Formula & Space group & Case & Method & Remark & Result & measured \\
\hline
Hg2TaBr6 & P-1 & - & r2SCAN+rVV10 & without LO-TO splitting & highest zone-center phonon 237 cm⁻¹ & - \\
RhIr3S6 & R3 & compare: mixture & RPBE against the same mixture & - & energy in RPBE above the mixture of its competing phases -12 meV per atom & - \\
InSb & C2/m & - & r2SCAN meta-GGA & - & density 7.01 g/cm³; energy above competing phases 213 meV/atom; cohesive energy 2.51 eV/atom; states at Fermi level 0.36 per eV per atom & InSb (F-43m): cohesive energy 542 kJ/mol (heats of formation); InSb (zincblende, F-43m): density 5780 kg/m³, or 5.78 g/cm³ (298 K) \\
VI3 & R-3 & - & r2SCAN meta-GGA & - & formation energy -0.71 eV per atom & formation enthalpy -67 kcal/mol (BiI3 type, 298 K) \\